Simulation summary

compound & case & functional & remark & a-axis high-frequency permittivity ε$_{∞}$ & high-frequency dielectric constant along b & optical dielectric constant along the c axis \\
\hline
CaTiO$_{3}$ in the perovskite structure with 1 Mg and 2 La substituting for Ti and Ca, respectively, per 8 f.u. & lowest-energy configuration found, zero stress, space group P1, pseudocubic axes with a ≤ b ≤ c & DFT (LDA) & the same calculation in PBEsol on the r2SCAN+rVV10 structure missed its lab check & 5.91 & 5.91 & 5.85 \\
Be-doped rock-salt MgO (1 Be replacing Mg in 16 formula units) & epitaxial (001) film, in-plane biaxial strain of -1%, monoclinic Cm, pseudocubic a ≤ b & DFT-PBEsol & the same calculation in PBEsol on the r2SCAN+rVV10 structure missed its lab check & 3.18 & 3.18 & 3.21 \\